Calculated properties

near-interface Ge_Ga plus H in an a-Al₂O₃/a-InGa₃Zn₂O₈ stack, 2.1 Å into the amorphous InGa3Zn2O8 from interface 1
functional: TASK
remark: one site in one model; one charge is only metastable; the glass itself may hold the carrier; includes a wider rearrangement of the stack; the same calculation in HSE06 missed its lab check
(+2/+1) charge transition level above the VBM of amorphous InGa₃Zn₂O₈: 2.86 eV

an O vacancy near the interface of amorphous HfO2 on amorphous InGa3Zn2O8, 2.5 Å into the amorphous InGa3Zn2O8 from interface 1, at a site bonded to 2 Ga + 1 In
functional: hybrid DFT (HSE06)
remark: one site in one model; one charge is only metastable; the glass itself may hold the carrier; includes a wider rearrangement of the stack; not converged with the cell's size; a lower structure may be missing; this method missed its lab check
(+2/+1) charge transition level above the VBM of amorphous InGa₃Zn₂O₈: 3.24 eV
CTL (+2/+1) depth below the a-InGa₃Zn₂O₈ CBM: -0.38 eV
(+2/+1) charge transition level above the VBM of amorphous HfO₂: 2.75 eV
CTL (+2/+1) depth below the a-HfO₂ CBM: 2.80 eV